Computed values

* BaMgAg (001) surface (Pnma, no. 62), 9.0 Å thick layer: HSE12s E_vac − EF 2.19 eV
* Ti4TaN4 (100) surface (I4/m, no. 87), 6.6 Å thick layer: WC E_vac − EF 2.66 eV
* ScZrRh2 (110) surface (Fm-3m, no. 225), 9.1 Å thick layer: HSEsol E_vac − EF 4.18 eV
* TiSiNbGe3 (100) surface (C2, no. 5), 4.3 Å thick layer: r2SCAN+SOC E_vac − EF 4.46 eV
* NiCuAl2 (110) surface (Fm-3m, no. 225), 4.1 Å thick layer: r²SCAN E_vac − EF 4.74 eV
* La4InTe3 (100) surface (I4/mmm, no. 139), 16.0 Å thick layer: HSE12 E_vac − EF 3.06 eV
* Pt2Sn3 (10-11) surface (R-3c, no. 167), 5.6 Å thick layer: r²SCAN E_vac − EF 4.57 eV
* TiV2Mo (110) surface (Fm-3m, no. 225), 4.3 Å thick layer: HSEsol E_vac − EF 4.42 eV
* CuZn3Ga (010) surface (Cmcm, no. 63), 23.0 Å thick layer: HSE06 (remark: doubtful) E_vac − EF 3.92 eV
* hexagonal ZrO (P-62m), (10-10) surface, 16.7 Å film: GGA-PBEsol E_vac − EF 3.60 eV
* Ta3W2C5 (Immm), (010) surface, 8.8 Å film: BEEF-vdW E_vac − EF 4.18 eV
* Sc4Ru3Co (I4/mmm), (100) surface, 6.7 Å film: HSE06 (remark: doubtful) E_vac − EF 4.00 eV
* MgAg2Zn (110) surface (Fm-3m, no. 225), 4.5 Å thick layer: vdW-DF3-opt2 E_vac − EF 4.21 eV
* WRuNi2 (100) surface (I4/mmm, no. 139), 3.6 Å thick layer: WC E_vac − EF 4.40 eV
* Ba3Pd2Ge4 (C2/m), (110) surface, 11.9 Å film: r²SCAN E_vac − EF 3.03 eV
* YAu2 (001) surface (I4/mmm, no. 139), 8.9 Å thick layer: r2SCAN+SOC E_vac − EF 4.73 eV